Calculated properties

* NiAuSe2 (P6_3/mmc, No. 194): DFT (r2SCAN) electrons per atom (filled shells, Ni 3d) 8.6, band centre from the Fermi level (filled shells, Ni 3d) -2.61 eV, electrons per atom (filled shells, Au 5d) 9.6, band centre from the Fermi level (filled shells, Au 5d) -3.36 eV, electrons per atom (filled shells, Se 4p) 4.5, band centre from the Fermi level (filled shells, Se 4p) -3.73 eV
* Fr2Ag2ZrTe4 (C222, No. 21): r2SCAN+rVV10 electrons per atom (filled shells, Ag 4d) 9.9, band centre from the valence band top (filled shells, Ag 4d) -3.86 eV, electrons per atom (filled shells, Zr 4d) 3.0, band centre from the valence band top (filled shells, Zr 4d) -1.96 eV, electrons per atom (filled shells, Te 5s) 1.8, band centre from the valence band top (filled shells, Te 5s) -10.56 eV